{"compound": "ordered Hf₀.₅Zr₀.₅O₂", "space_group": "Pc", "system": "Sc-Si pair (ScHf–SiHf), polar orthorhombic phase, Hf and Zr in alternate (001) planes, charge 0, spin 1/2, about C1 symmetry, nucleus: O with 1 Sc at 2.04 Å, 1 Zr at 2.10 Å and 1 Hf at 2.17 Å, 2.93 Å from the atom with the most spin", "method": "hybrid DFT (HSE06)", "remark": "a lower, rearranged state exists", "atomic p spin population ρp (PAW sphere) [electrons]": 0.018}
{"compound": "α-quartz SiO2", "space_group": "P3221", "system": "C on Si's site next to Zr on Si's site, charge +1, spin 1/2, about C1 symmetry, nucleus: O with 1 C at 1.30 Å and 1 Si at 1.69 Å, 2.74 Å from the atom with the most spin", "method": "hybrid DFT (HSE06)", "atomic p spin population ρp (PAW sphere) [electrons]": 0.009}
{"compound": "monoclinic zirconia", "system": "Cr-for-Zr substitution (CrZr), charge 0, spin 1, about C1 symmetry, nucleus: O with 3 Zr at 2.06 to 2.15 Å, 2.8 Å from the atom with the most spin", "method": "hybrid DFT (HSE06)", "atomic p spin population ρp (PAW sphere) [electrons]": 0.005}
{"compound": "AlN (aluminum nitride)", "system": "Zn-Zr pair (ZnAl–ZrAl), charge +1, spin 1/2, about Cs symmetry, nucleus: N with 3 Al at 1.90 Å and 1 Zn at 2.18 Å, with the most spin", "method": "hybrid DFT (HSE06)", "atomic p spin population ρp (PAW sphere) [electrons]": 0.404}
{"compound": "theta-alumina", "system": "F-N pair (FO–NO), charge -1, spin 1/2, on the O site with 3 Al at a mean 1.83 Å and the O site with 4 Al at a mean 1.93 Å, about C1 symmetry, nucleus: O with 3 Al at 1.78 to 1.88 Å, 3.4 Å from the atom with the most spin", "method": "hybrid DFT (HSE06)", "remark": "this charge is never the stable one", "atomic p spin population ρp (PAW sphere) [electrons]": 0.025}
{"compound": "HfSiO₄ (hafnium silicate)", "space_group": "I4₁/amd", "system": "Ni-for-Hf substitution (NiHf), charge -1, spin 3/2, about Cs symmetry, nucleus: O with 1 Si at 1.62 Å and 1 Hf at 2.09 Å, 2.35 Å from the atom with the most spin", "method": "hybrid DFT (HSE06)", "atomic p spin population ρp (PAW sphere) [electrons]": 0.090}
{"compound": "rutile SnO2", "space_group": "P42/mnm", "system": "Tc on Sn's site, charge +1, spin 1, about C2h symmetry, nucleus: O with 1 Tc at 1.99 Å and 2 Sn at 2.09 to 2.10 Å, 1.99 Å from the atom with the most spin, mean of 2 alike", "method": "hybrid DFT (HSE06)", "atomic p spin population ρp (PAW sphere) [electrons]": 0.046}
{"compound": "beta-Ga2O3", "space_group": "C2/m", "system": "vanadium (V, which isn't a vacancy) on Ga's site, charge +1, spin 1/2, on the Ga site with 6 O at a mean 2.00 Å, about Cs symmetry, nucleus: O with 2 Ga at 1.87 to 2.01 Å and 1 V at 1.88 Å, 1.88 Å from the atom with the most spin, mean of 2 alike", "method": "hybrid DFT (HSE06)", "atomic p spin population ρp (PAW sphere) [electrons]": -0.010}
{"compound": "c-boron nitride", "system": "vacancy-H pair (v_B–Hᵢ), charge +1, spin 3/2, about C3v symmetry, nucleus: N with 4 B at 1.56 to 1.57 Å, 2.41 Å from the atom with the most spin, mean of 6 alike", "method": "hybrid DFT (HSE06)", "remark": "a state with opposed spins is lower; not HSE06's ground state", "atomic p spin population ρp (PAW sphere) [electrons]": 0.043}
{"compound": "quartz-type germanium dioxide", "system": "Al-F pair (AlGe–FO), charge +1, spin 1/2, about C1 symmetry, nucleus: O with 1 Al at 1.69 Å and 1 Ge at 1.73 Å, 2.76 Å from the atom with the most spin", "method": "hybrid DFT (HSE06)", "remark": "HSE06, which gave the structure, may spread the hole too far", "atomic p spin population ρp (PAW sphere) [electrons]": 0.077}
{"compound": "HfO2", "space_group": "Pca21", "system": "Zr on Hf's site next to Zr on Hf's site, charge -1, spin 1/2, about C1 symmetry, nucleus: O with 1 Hf at 2.03 Å and 2 Zr at 2.08 to 2.12 Å, 2.12 Å from the atom with the most spin", "method": "hybrid DFT (HSE06)", "remark": "the electron may be partly the host's own", "atomic p spin population ρp (PAW sphere) [electrons]": -0.006}
{"compound": "GaN (gallium nitride)", "system": "Ge-Mn pair (GeGa–MnGa), charge +1, spin 2, about C1 symmetry, nucleus: N with 1 Mn at 1.92 Å and 3 Ga at 1.97 Å, 1.92 Å from the atom with the most spin", "method": "hybrid DFT (HSE06)", "atomic p spin population ρp (PAW sphere) [electrons]": -0.084}
{"compound": "ZnO (zinc oxide)", "system": "Cu-Li pair (CuZn–LiZn), charge 0, spin 1, about Cs symmetry, nucleus: O with 1 Cu at 1.90 Å and 3 Zn at 2.02 to 2.04 Å, 1.9 Å from the atom with the most spin, mean of 2 alike", "method": "hybrid DFT (HSE06)", "atomic p spin population ρp (PAW sphere) [electrons]": 0.207}
{"compound": "hexagonal lanthanum oxide", "space_group": "P-3m1", "system": "Hf-N pair (HfLa–NO), charge +1, spin 1/2, on the O site with 6 La at a mean 2.73 Å, about C1 symmetry, nucleus: O with 4 La at 2.36 to 2.48 Å, 4.88 Å from the atom with the most spin", "method": "hybrid DFT (HSE06)", "remark": "this charge is never the stable one", "atomic p spin population ρp (PAW sphere) [electrons]": 0.010}
{"compound": "anatase titanium dioxide", "system": "F-Mg pair (FO–MgTi), charge 0, spin 1/2, about C2v symmetry, nucleus: O with 3 Ti at 1.92 to 2.00 Å, 2.7 Å from the atom with the most spin, mean of 4 alike", "method": "hybrid DFT (HSE06)", "remark": "this charge is never the stable one", "atomic p spin population ρp (PAW sphere) [electrons]": 0.032}
{"compound": "β-silicon nitride", "space_group": "P6₃/m", "system": "Mg-Si pair (MgSi–SiN), charge 0, spin 1/2, on the N site with 3 Si at a mean 1.73 Å, about Cs symmetry, nucleus: N with 3 Si at 1.72 to 1.74 Å, 3.68 Å from the atom with the most spin, mean of 2 alike", "method": "hybrid DFT (HSE06)", "atomic p spin population ρp (PAW sphere) [electrons]": 0.011}
{"compound": "MgO", "space_group": "Fm-3m", "system": "B on Mg's site next to Ga on Mg's site, charge +1, spin 1/2, about Cs symmetry, nucleus: O with 1 B at 1.53 Å and 5 Mg at 2.09 to 2.39 Å, 1.53 Å from the atom with the most spin", "method": "hybrid DFT (HSE06)", "remark": "this charge is never the stable one", "atomic p spin population ρp (PAW sphere) [electrons]": 0.021}
{"compound": "bixbyite yttrium oxide", "system": "Ca-N pair (CaY–NO), charge +2, spin 1, on the Y site with 6 O at a mean 2.28 Å, about C1 symmetry, nucleus: O with 1 N at 1.26 Å, 1 Ca at 2.39 Å and 2 Y at 2.62 to 2.63 Å, 1.26 Å from the atom with the most spin", "method": "hybrid DFT (HSE06)", "atomic p spin population ρp (PAW sphere) [electrons]": 0.423}
{"compound": "sinoite (disilicon dinitride oxide)", "system": "Al-Al pair (AlSi–AlSi), charge +1, spin 3/2, about C1 symmetry, nucleus: N with 1 Si at 1.74 Å and 2 Al at 1.86 to 1.88 Å, with the most spin", "method": "hybrid DFT (HSE06)", "atomic p spin population ρp (PAW sphere) [electrons]": 0.543}